First-principles data

## SnCr2Te4 in I41/amd, neutral Sn vacancy, 28-atom cell, from the pure elements
r2SCAN+rVV10 results
remark: doubtful: it includes the strain energy of another functional's geometry
defect formation enthalpy ΔH<sub>f</sub>: 0.0 eV

## tetragonal ScCr<sub>2</sub>Pd<sub>9</sub> in P4/mmm, tetragonal, neutral V<sub>Pd</sub> (site 1 of 4), 48-atom cell, from the pure elements
GGA-PBEsol results
remark: not the ground state
defect formation enthalpy ΔH<sub>f</sub>: 1.8 eV

## tetragonal La<sub>2</sub>Cu<sub>3</sub>Ga<sub>4</sub>Ge in P-4m2, tetragonal, neutral Ge<sub>Cu</sub> (4-fold site), 40-atom cell, from the pure elements
rMS-RPBEl results
remark: doubtful: it includes the strain energy of another functional's geometry
defect formation enthalpy ΔH<sub>f</sub>: -0.2 eV

## hexagonal CeNi<sub>4</sub>B in P6/mmm, hexagonal, neutral V<sub>B</sub>, 36-atom cell, from the pure elements
r²SCAN results
defect formation enthalpy ΔH<sub>f</sub>: 1.1 eV

## monoclinic Zr<sub>10</sub>FeSb<sub>5</sub> in C2, monoclinic, neutral V<sub>Zr</sub> (15-fold site), 32-atom cell, from the pure elements
HSE results
remark: doubtful: it includes the strain energy of another functional's geometry
defect formation enthalpy ΔH<sub>f</sub>: 2.5 eV

## trigonal Ba<sub>3</sub>Sr<sub>3</sub>AgZn<sub>2</sub> in P31m, trigonal, neutral Sr<sub>Ba</sub>, 27-atom cell, from the pure elements
GGA-PBEsol results
defect formation enthalpy ΔH<sub>f</sub>: 0.0 eV

## WMo3Se5Te3 in Pm, neutral Se-on-Te antisite (site 3 of 3), 24-atom cell, from the pure elements
r²SCAN results
remark: doubtful: it includes the strain energy of another functional's geometry
defect formation enthalpy ΔH<sub>f</sub>: -0.8 eV

## tetragonal ordered NbGa<sub>1.5</sub>Al<sub>1.5</sub> in P-4m2, tetragonal, neutral Ga<sub>Nb</sub>, 32-atom cell, from the pure elements
r²SCAN results
defect formation enthalpy ΔH<sub>f</sub>: 3.6 eV

## cubic Sr<sub>6</sub>NbO<sub>8</sub> in Fm-3m, cubic, neutral V<sub>O</sub> (6-fold site), 30-atom cell, from the pure elements
MACE-MPA-0 (machine-learned potential) results
defect formation enthalpy ΔH<sub>f</sub>: 7.7 eV

## rhombohedral YSc<sub>6</sub>InN<sub>8</sub> in R3m, rhombohedral, neutral V<sub>Sc</sub> (site 4 of 6), 48-atom cell, from the pure elements
HSE results
remark: doubtful: it includes the strain energy of another functional's geometry
defect formation enthalpy ΔH<sub>f</sub>: 11.3 eV

## trigonal YSc<sub>3</sub>In<sub>2</sub>N<sub>6</sub> in P-3m1, trigonal, neutral V<sub>In</sub>, 36-atom cell, from the pure elements
SevenNet-l3i5 (machine-learned potential) results
defect formation enthalpy ΔH<sub>f</sub>: 3.2 eV

## Sr2AlBiO6 in P21/c, neutral O vacancy (site 3 of 3), 40-atom cell, from the pure elements
HSE results
defect formation enthalpy ΔH<sub>f</sub>: 1.8 eV

## tetragonal FeRhNi<sub>2</sub> in P4/mmm, tetragonal, neutral Rh<sub>Fe</sub>, 32-atom cell, from the pure elements
r²SCAN results
defect formation enthalpy ΔH<sub>f</sub>: 0.8 eV

## hexagonal YRuGa in P-6m2, hexagonal, neutral V<sub>Ga</sub>, 36-atom cell, from the pure elements
GGA-PBEsol results
defect formation enthalpy ΔH<sub>f</sub>: 1.9 eV

## PtAuAg2 in Pmm2, neutral Ag vacancy (next to 6 Ag, 4 Au and 2 Pt), 32-atom cell, from the pure elements
HSE results
remark: doubtful: it includes the strain energy of another functional's geometry
defect formation enthalpy ΔH<sub>f</sub>: 1.0 eV

## trigonal Y<sub>3</sub>SeS<sub>2</sub> in P-3m1, trigonal, neutral V<sub>Y</sub> (next to 6 S), 24-atom cell, from the pure elements
LDA results
remark: doubtful: it includes the strain energy of another functional's geometry
defect formation enthalpy ΔH<sub>f</sub>: 2.1 eV

## trigonal ordered PtSSe<sub>0.75</sub>Te<sub>0.25</sub> in P3m1, trigonal, neutral V<sub>S</sub> (site 4 of 4), 36-atom cell, from the pure elements
PET-MAD-S 1.6 (machine-learned potential) results
remark: doubtful: it includes the strain energy of another functional's geometry
defect formation enthalpy ΔH<sub>f</sub>: 2.0 eV

## trigonal CaCuSn in P31m, trigonal, neutral Ca<sub>i</sub>, 27-atom cell, from the pure elements
rVV10 results
remark: doubtful: it includes the strain energy of another functional's geometry
defect formation enthalpy ΔH<sub>f</sub>: 2.7 eV

## tetragonal silver tetraiodomercurate, neutral V<sub>I</sub>, 35-atom cell, from the pure elements
r2SCAN+D3(BJ) results
remark: doubtful: it includes the strain energy of another functional's geometry
defect formation enthalpy ΔH<sub>f</sub>: 2.5 eV

## monoclinic ordered In<sub>0.75</sub>Al<sub>0.25</sub>As in Pm, monoclinic, neutral V<sub>Al</sub> (site 1 of 2), 32-atom cell, from the pure elements
GGA-PBEsol results
remark: doubtful
defect formation enthalpy ΔH<sub>f</sub>: 3.4 eV

## hexagonal ZrAuIn in P6<sub>3</sub>/mmc, hexagonal, neutral Zr<sub>Au</sub>, 36-atom cell, from the pure elements
GGA-PBEsol results
defect formation enthalpy ΔH<sub>f</sub>: 1.7 eV

## Ti5In2 in C2/m, neutral H interstitial, 28-atom cell, Ti-rich
r²SCAN results
defect formation enthalpy ΔH<sub>f</sub>: -0.8 eV

## orthorhombic RuAgCuO<sub>4</sub> in Imma, orthorhombic, neutral V<sub>Ag</sub>, 28-atom cell, from the pure elements
r2SCAN+D3(BJ)-ATM results
remark: doubtful: it includes the strain energy of another functional's geometry
defect formation enthalpy ΔH<sub>f</sub>: 1.2 eV

## shandite-type Pd<sub>3</sub>Pb<sub>2</sub>Se<sub>2</sub>, neutral V<sub>Se</sub>, 28-atom cell, from the pure elements
HSE results
remark: doubtful: it includes the strain energy of another functional's geometry
defect formation enthalpy ΔH<sub>f</sub>: 2.3 eV